At the DFT (r2SCAN) level, the (230) surface of Sc₂FeRu₂Rh₃B₂ [Pbam] shows a surface energy of 2.5 J/m².
At the DFT (r2SCAN) level, the (101̄0) surface of Sc₃TiO₆ [R3̄] (remark: may be polar) shows a surface energy of 1.5 J/m².
At the r2SCAN+rVV10 level, the (101) surface of Bi16O25 [I-42m] shows a surface energy of 0.4 J/m².
According to DFT (r2SCAN), the (011) surface of NaSCN [Pnma] has a surface energy of 0.1 J/m².
According to DFT (r2SCAN), the (111) surface of C15 HfCo2 [Fd-3m] has a surface energy of 2.7 J/m².
At the r2SCAN+rVV10 level, the (110) surface of Ga₄GeSb₂Se [I4̄2m] shows a surface energy of 0.7 J/m².
At the DFT (r2SCAN) level, the (110) surface of Ta₂SbO₆F [Imma] (remark: perhaps lowered by a distortion) shows a surface energy of 0.3 J/m².
At the r2SCAN+rVV10 level, the (001) surface of AgCuGa2Te2Se2 [C2] shows a surface energy of 0.6 J/m².
At the DFT (r2SCAN) level, the (001) surface of Nd₄ZnS₃ [I4/mmm] shows a surface energy of 0.7 J/m².
According to r2SCAN+rVV10, the (102) surface of Rb₂WS₄ [Pnma] has a surface energy of 0.3 J/m².
According to DFT (r2SCAN), the (111) surface of Heusler Fe₂MnSi has a surface energy of 2.4 J/m².
According to DFT (r2SCAN), the (010) surface of Ba8Sb4O17 [Cm] has a surface energy of 0.7 J/m².
According to DFT (r2SCAN), the (100) surface of MnFeSi₂ [P2₁] has a surface energy of 1.9 J/m².
According to DFT (r2SCAN), the (001) surface of AgTe₅ [Cmcm] has a surface energy of 0.1 J/m².
At the DFT (r2SCAN) level, the (0001) surface of CaMn6GaGe5 [P-6m2] shows a surface energy of 1.3 J/m².
At the DFT (r2SCAN) level, the (312) surface of V₆NiGa [Pm3̄] shows a surface energy of 2.5 J/m².